SrCaMg2Au4 (space group R-3m, no. 166) / r²SCAN / number of electrons in occupied 5d states per Au atom: 9.8 / normalized first moment of the occupied Au 5d projected density of states about EF: -4.87 eV
La5AgAl4 (space group P4/mmm, no. 123) / r²SCAN / number of electrons in occupied 5d states per La atom: 2.3 / normalized first moment of the occupied La 5d projected density of states about EF: -1.82 eV / number of electrons in occupied 4f states per La atom: 0.1 / normalized first moment of the occupied La 4f projected density of states about EF: -1.05 eV / number of electrons in occupied 4d states per Ag atom: 9.8 / normalized first moment of the occupied Ag 4d projected density of states about EF: -4.92 eV
CsPaV2O8 (space group P-3m1, no. 164) / r²SCAN / number of electrons in occupied 3d states per V atom: 2.9 / centre of gravity of the occupied V 3d states with respect to the top of the valence band: -2.60 eV / number of electrons in occupied 2p states per O atom: 4.7 / centre of gravity of the occupied O 2p states with respect to the top of the valence band: -1.67 eV
chalcopyrite AgInS2 (space group I-42d) / r²SCAN / number of electrons in occupied 4d states per Ag atom: 9.8 / centre of gravity of the occupied Ag 4d states with respect to the top of the valence band: -2.89 eV / number of electrons in occupied 5s states per In atom: 0.9 / centre of gravity of the occupied In 5s states with respect to the top of the valence band: -6.73 eV / number of electrons in occupied 5p states per In atom: 1.5 / number of electrons in occupied 3p states per S atom: 4.8